Simulation summary

Calculations on Sc4CaO6 (Cmcm, No. 63) with r²SCAN yield a calculated energy gap of 0.00 eV.
In experiments on YP (Fm-3m), the band gap is 1.0 eV. Calculations on rock-salt YP with HSE06 yield a calculated energy gap of 0.00 eV.
Calculations on C16H15N3 (P-1, No. 2) with HSE06 yield a calculated energy gap of 3.07 eV.
Calculations on MgKP (P4/nmm, No. 129) with r2SCAN+rVV10 yield a calculated energy gap of 2.32 eV.
Calculations on MoBa3O6 (P2_1/c, No. 14) with HSE06 yield a calculated energy gap of 3.52 eV.
With HSE06, we obtain for VMgNaO4 (Cmcm, No. 63) a calculated energy gap of 5.28 eV.
Calculations on VSrNaO4 (Cmcm, No. 63) with HSE06 yield a calculated energy gap of 5.29 eV.
With HSE06, we obtain for WMg3N4 (Pmn2_1, No. 31) a calculated energy gap of 4.88 eV.
Calculations on V3Sc2O8 (C2/m, No. 12) with HSE06 yield a calculated energy gap of 2.10 eV.
As measured, TiGe2 (Fddd) has a band gap of 0 eV (metallic, no gap). With r²SCAN, we obtain for C54 TiGe2 (Fddd, No. 70) a calculated energy gap of 0.00 eV.
With HSE06, we obtain for zinkosite (ZnSO4) a calculated energy gap of 6.24 eV.
Calculations on Tl3Ba (P6_3/mmc, No. 194) with r2SCAN+rVV10 yield a calculated energy gap of 0.00 eV.
When ZnSe (F-43m) is measured, the band gap is 2.7 eV (zincblende, 298 K). With HSE06, we obtain for zinc-blende ZnSe (F-43m, No. 216) a calculated energy gap of 2.48 eV.
With HSE06, we obtain for stetindite (CeSiO4) a calculated energy gap of 3.19 eV.
Calculations on C4S2F12 (P2_1/c, No. 14) with DD-r2SCANH yield a calculated energy gap of 8.72 eV.
Experiment gives AlAs (F-43m) a band gap of 2.16 eV (298 K). With HSE06, we obtain for zinc-blende AlAs a calculated energy gap of 2.09 eV.